Computed values

LuMgPd2 (P4/mmm), wavelength: 633, thickness: 10
functional: PBEsol, for the best-conducting or the mean polarisation
energy of the first plasmon for the polarisation of highest conductivity or averaged over polarisations: 11.26 eV

Zr3Bi (Pm-3n)
functional: DFT (r2SCAN)
cell volume per atom: 23.0 Å^3/atom

lithium metatitanate (Imm2)
functional: DD-r2SCANH
smallest vertical gap relative to the band gap E_g, both from DD-r2SCANH: 0.15 eV

Hf10In3Sb3 (P-62m)
functional: DFT (r2SCAN)
net magnetic moment μ: 0.00 μ_B/atom